DFT results

| formula | symmetry | method | electrons per atom (filled shells, Sb 5p) | band centre from the valence band top (filled shells, Sb 5p) [eV] | electrons per atom (filled shells, O 2p) | band centre from the valence band top (filled shells, O 2p) [eV] |
|---|---|---|---|---|---|---|
| BaCrSbO6 | P312 | r2SCAN+U | 1.0 | -4.59 | 5.0 | -2.50 |